compound & symmetry & theory & result \\
\hline
TiNbRu6 & P4/mmm & PET-OMAD-S (machine-learned potential) & bulk elastic modulus 264 GPa \\
W5TiN6 & P-6m2 & DFT-PBEsol & DOS within ~0.4 eV of E_F 0.435 states/eV per atom \\